Simulation summary

r²SCAN+U+rVV10 gives MnFeO2(OH) (space group #36) a mass per unit volume of 4.55 g/cm³.
r²SCAN+rVV10 gives Sc3AsSe6 (space group P1) a V/N of 24.3 Å^3/atom.
r2SCAN gives HB3O5 (space group #4) a heat of formation of -2.26 eV per atom.
r2SCAN predicts that Fe3CoB3 (space group #62) has a V/N of 8.6 Å^3/atom.
r2SCAN gives NiIr (space group P4/mmm) a magnetic moment per atom of 0.00 μB per atom.
HSE06 gives PtWO4 (space group #63) (non-spin-polarized) a calculated min. direct gap of 1.47 eV and a mass per unit volume of 7.17 g/cm³.
HSE06 predicts that AgNi2N4F5 (space group I4/mmm) has a calculated band gap of 3.94 eV.
r2SCAN predicts that aluminum triazide (Al(N3)3) (space group #221) has a calculated band gap of 3.89 eV.
r2SCAN gives SrHfPtAu2 (space group #15) a mass per unit volume of 12.62 g/cm³, an energy above the convex hull of competing phases of 75 meV per atom, an energy of cohesion of 5.03 eV per atom and a total density of states (TDOS) at EF of 0.44 per eV per atom.
HSE06 predicts that Ca2CrMn2P2O2 (space group #139) has a calculated min. direct gap of 0.89 eV.
r2SCAN predicts that Ni2Pd2Pt (space group I4/mmm) has a magnetic moment per atom of 0.59 μB per atom.
r2SCAN gives CoPb (space group #147) a V/N of 21.9 Å^3/atom.
r2SCAN gives YIn4N5 (space group #62) a magnetic moment per atom of 0.00 μB per atom.
r2SCAN predicts that MgRu (space group #123) has a mass per unit volume of 6.63 g/cm³, an energy above the convex hull of competing phases of 279 meV per atom, an energy of cohesion of 3.84 eV per atom and a total density of states (TDOS) at EF of 0.62 per eV per atom.
r2SCAN gives Y4Ge (space group #141) a largest atomic magnetic moment of 0.16 Bohr magnetons, a net magnetization of 0.00 T, a modulus of the electron spin polarization P(EF) of 0.00 % and an energy advantage of parallel spin alignment over the best alternative arrangement of -5 meV per magnetic atom.
r2SCAN gives a (11-23)-oriented surface of ScZrO3 (space group #155) a surface energy γ of 1.35 J m⁻².
r²SCAN+rVV10 predicts that VBSeS3 (space group #2) has a mass per unit volume of 3.56 g/cm³, an energy above the convex hull of competing phases of 20 meV per atom, an energy of cohesion of 4.56 eV per atom and a total density of states (TDOS) at EF of 0.27 per eV per atom.
r²SCAN+rVV10 gives PmTaBr8 (space group P21/c) (remark: 4f moments left out) a magnetic moment per atom of 0.00 μB per atom.
r2SCAN gives LaSc3O6 (space group P63/mmc) a calculated min. direct gap of 2.70 eV.
r2SCAN predicts that La2HfO4 (space group #8) has a V/N of 17.4 Å^3/atom.
r²SCAN+rVV10 predicts that Ga2RuOS2 (space group #7) has a mass per unit volume of 4.96 g/cm³, an energy above the convex hull of competing phases of 140 meV per atom, an energy of cohesion of 4.58 eV per atom and a total density of states (TDOS) at EF of 0.14 per eV per atom.
r2SCAN predicts that La2PtGe2 (space group P4/mbm) has a V/N of 22.6 Å^3/atom.
r²SCAN+rVV10 predicts that AuSn2SiAs3 (space group #7) has a mass per unit volume of 7.06 g/cm³, an energy above the convex hull of competing phases of 53 meV per atom, an energy of cohesion of 3.60 eV per atom and a total density of states (TDOS) at EF of 0.21 per eV per atom.
r²SCAN+rVV10 gives CuAu2TiSe4 (space group P21/m) a mass per unit volume of 7.74 g/cm³, an energy above the convex hull of competing phases of 127 meV per atom, an energy of cohesion of 3.87 eV per atom and a total density of states (TDOS) at EF of 0.30 per eV per atom.